DFT results

SiHCl3 on the rutile SnO2 (110) surface, bare, coverage 0.78 per nm², reacted: split into SiCl3 (on O) and H (on O), 1 Si-H bond opened
functional: RPBE-D3//r2SCAN+rVV10
remark: not checked against measurements; electrons probably enter the slab's conduction band, so it's sensitive to the cell and method; depends on the slab's thickness; other products may be lower
ΔE_ads, reactive, from the gas phase (exothermic < 0): -3.17 eV

Li-substituted ZnSe (F-43m, Zn-site dopant fraction 6.25%, dopant concentration 1.4×10²¹ cm⁻³), periodic dopants in charge state q = 0, undoped lattice parameters from r2SCAN, w/o SOC
functional: TASK on r2SCAN geometries
remark: not checked against measurements
EV − EF: 0.208 eV
E_CBM − EF: 3.167 eV

the reaction Hf(N(CH3)2)2(Cp)* → Hf(N(CH3)2)(Cp)* + N(CH3)2* on Hf/N-terminated HfN(100)
functional: r2SCAN+rVV10//rev-vdW-DF2
remark: the same calculation in rev-vdW-DF2 missed its lab check
transition-state energy relative to the adsorbed reactant: 0.89 eV

zinc blende Zn0.67Mg0.33O with La on 4.17% of the cation sites and compensating vacancies on 2.08% of the cation sites, stress-free, one quasi-random Zn29Mg16La2O48 cell
functional: r2SCAN+rVV10
effective coordination number around Zn: 4.0
mean Zn bond length: 1.972 Å
effective coordination number around Mg: 4.0
mean Mg bond length: 1.963 Å
effective coordination number around La: 4.1
mean La bond length: 2.314 Å

first transition state for Ta–O bond cleavage in TaO(OH)2-OTaO(OH)2 (Ta2O5 cluster model) by HF in water, 4 further explicit waters, etchant at 1 mol/L, a path on which the metal first binds the new group; at this point: Ta-F forms and H transfer
functional: B3LYP-D4/C-PCM
length of the Ta–O bond to the leaving group: 1.933 Å
magnitude of the imaginary frequency ν‡: 58 cm⁻¹
length of the forming Ta–F bond: 3.300 Å
angle θ between the incipient bond and the bond to the leaving group (LG): 69 degrees

Au adatom on a freestanding TiS3 monolayer
functional: HSE06
remark: depends on the cell's size; the same atoms are lower as another defect; such values missed their lab check
(0/+1) defect level above the top of the valence band: 0.49 eV
(0/+1) defect level below the bottom of the conduction band: 0.61 eV
ε(+1/0) vs. vacuum: -5.28 eV

H2* on Mo(110) at an EtCp precoverage of 2.3 nm⁻², A = 1.75 nm²
functional: r2SCAN+rVV10//rev-vdW-DF2
remark: the same calculation in rev-vdW-DF2 missed its lab check on clean surfaces; an adsorbed state may be short-lived; it may split as it lands
adsorption energy E_ads (negative = bound): -0.29 eV

ferroelectric Pca2_1 Hf0.5Zr0.5O2(111) film sandwiched between Ru(0001) electrodes under short-circuit conditions, 6 cation planes thick, ordered alloy, hcp Ru strained to fit the film, abrupt single-domain model, polarization counted from cubic fluorite, with Al in place of the metal of the electrode's first plane at its top interface, polarized away from the top interface, at the interface that the polarization points toward
functional: r2SCAN+rVV10
remark: not checked against measurements
areal number density of film O to electrode Ru contacts: 6.6 per nm²
minimum distance between O in the film and Ru in the electrode: 2.04 Å
average contact length d_avg from oxygen in the film to ruthenium in the electrode: 2.09 Å
areal number density of film Zr to electrode Ru contacts: 17.7 per nm²
minimum distance between Zr in the film and Ru in the electrode: 2.93 Å
average contact length d_avg from zirconium in the film to ruthenium in the electrode: 3.38 Å

amorphous phase of In-Ga-Zn-O with 1:1:2 cation stoichiometry, O atom (bonded to 1 Ga and 2 Zn; 2.92 Å from the defect) at an O vacancy holding one H (charge +1; as H on metal; the missing O was bonded to 1 Ga and 2 Zn; nearest metals Ga at 1.9 Å, Zn at 1.9 Å, Zn at 2.5 Å, Ga at 3.3 Å and Zn at 3.4 Å)
functional: HSE06 on r2SCAN geometries
remark: such values missed their lab check; a learned potential made the glass
C_Q(¹⁷O): 4.21 MHz

4H-silicon carbide, pair made of scandium at the silicon position and scandium at the silicon position, 4H polytype, charge -1, spin 1/2, on the quasi-cubic site of Si and the quasi-cubic site of Si, about C1 symmetry, nucleus: C with 4 Si at 1.87 to 1.90 Å, 2.85 Å from the atom with the most spin
functional: HSE06
isotropic ¹³C hyperfine coupling constant: 15.5 MHz
b(¹³C) (where A∥ = a + 2b): 7.18 MHz
integrated spin magnetization in the atom's Voronoi volume: 0.063 electrons
s-projected spin magnetization within the atom's PAW sphere: 0.003 electrons
atomic p spin population ρp (PAW sphere): 0.038 electrons

surface reaction CH3C(CH2)(CH3)NH2_ads → CH3C(CH)(CH3)NH2_ads + H_ads on single-crystal W(110)
functional: optB88-vdW//rev-vdW-DF2
remark: not checked against measurements
reaction energy relative to isolated adsorbed species, without coadsorbate interactions: -0.65 eV

vacancy on the Ge site near the interface of SiO2 and relaxed Si0.25Ge0.75 (001), 3.3 Å from interface 2 on the Si0.25Ge0.75 side, at a site with 3 Ge and 1 Si nearest neighbours
functional: HSE06
remark: one site in one model; this method missed its lab check
Fermi-contact term A_iso for Ge-73, atom of highest spin density, q = -3: -306.1 MHz

α-AlF3(01-12) at its fivefold site, ligand transfer F* + BCl3 → Cl* + BFCl2, which hands Cl to a top Al atom (originally bonded to 5 F; already with 1 Cl in place of as many F), 1.92 nm² cell
functional: rev-vdW-DF2//r2SCAN+rVV10
remark: not checked against measurements
energy of the most stable bound state found, relative to the separated reactants: -1.13 eV

bare (110) surface of InAs, etch step *InCl + HCl(g) → *InCl-Cl + H (on 1 As), where Cl is shared with In (HCl splitting its H-Cl bond; once the site has reacted with 1 HCl), in-plane cell area of 1.57 nm²
functional: RPBE//r2SCAN+rVV10
remark: not checked against measurements; a barrierless path may exist; the molecule first splits at other atoms
kinetic barrier relative to an intermediate state: 0.58 eV
TS energy relative to isolated reactants: 0.01 eV
Ea,rev (from an intermediate): 0.49 eV

Mo3Si (trimolybdenum silicide) (Pm-3n), vacancy-mediated cobalt diffusion, substitutional on the Mo site, paired with V_Mo
functional: r²SCAN
Bader atomic charge of cobalt in the transition-state configuration: -0.38 e
local magnetic moment on Co in the transition state: 1.16 μB
relaxation volume at the saddle point: -7.4 Å³
minimum Co-Si distance at the transition state: 2.42 Å
minimum Co-Mo distance at the transition state: 2.42 Å

zincblende indium phosphide, pair made of antisite phosphorus on the indium sublattice and tin at the indium position, charge-state-specific ground-state geometry
functional: DD-r2SCAN
relaxation volume (charge state +1, electron reservoir at the VBM): -9.7 Å³
trace of the relaxation volume tensor for q = +1, EF at the CBM: 4.3 Å³
lower bound over defect orientations of the formation energy change per unit tensile biaxial strain in the (001) plane, charge +1, Fermi level at VBM: 28 meV/%
maximum dE_f/dε over defect orientations for biaxial tensile strain in the (001) plane, q = +1, EF at the VBM: 45 meV/%
strain derivative of the defect formation energy for uniaxial stress along [110] (tensile strain positive), charge state +1, EF at the VBM, minimum over defect orientations: -23 meV/%
maximum strain derivative of the defect formation energy over orientations, uniaxial tension along [110], charge state +1, Fermi level at the VBM: 53 meV/%